Simulation summary

SrZrGeO5 (space group C2/c) by DFT-r2SCAN → formation energy -2.99 eV per atom
In2TeSe (space group R3m) by DFT-r2SCAN → formation energy -0.56 eV per atom